Computed values

compound	space group	system	theory	remark	total magnetization of the cell [μ_B]	largest local magnetic moment (spin contribution) [μ_B]
magnesium metasilicate post-perovskite	Cmcm	Pd_{Mg}, 1 in every 12 substituted	DFT-PBEsol	-	2	1.184
monoclinic HfSnS4	C2/m	As_{S} (next to 2 Hf and 1 Sn), 1 in every 24 substituted	DFT (LDA)	doubtful: the moment doesn't fit the electron count, so bands are partly filled on this k-mesh	1.255	0.301
monoclinic HCuOF	P2_1/c	Ag_{Cu}, 1 in every 8 substituted	r2SCAN+D4	-	0.000	0.721
In3Ga4AsSb6	Cm	neutral Ga vacancy (site 3 of 4), 42-atom cell	CAM-B3LYP	doubtful	0.500	0.072